Br loss from SiHF2Br⁺ to give SiHF2⁺ in the gas phase | ωB97M-V//ωB97X-D3(BJ) (remark: not checked against measurements) | E_diss at 0 K 1.39 eV
the gas-phase dissociation AlH2(OiPr)⁻ → AlH2⁻ + OiPr | ωB97M-V//ωB97X-D3(BJ) (remark: not checked against measurements) | E_diss at 0 K 3.96 eV
gas-phase dissociation GaMe2(OMe)⁻ → GaMe2 + OCH3⁻ | ωB97M-V//ωB97X-D3(BJ) (remark: not checked against measurements; the ion is at best metastable) | E_diss at 0 K 2.53 eV
gas-phase dissociation SeMeCl⁻ → SeCl⁻ + CH3 | ωB97M-V//ωB97X-D3(BJ) (remark: not checked against measurements) | E_diss at 0 K 1.62 eV